Calculated properties

compound, space group, system, functional, electron affinity [eV]
scheelite strontium tungstate(112) surface, #88, "O termination above O, from the bulk band edges", HSE, 2.39
AlZn₂AgTe₄(110) surface, #121, "Te termination above 2 Zn, from the bulk band edges", HSE, 3.64
Ba₉Ge₄O(110) surface, #87, "Ba termination above Ge, from the bulk band edges", HSE, 1.73
cubic antiperovskite Mg₃SbN(110) surface, -, "a half-occupied layer of Mg termination above MgSbN, from the bulk band edges", HSE, 1.91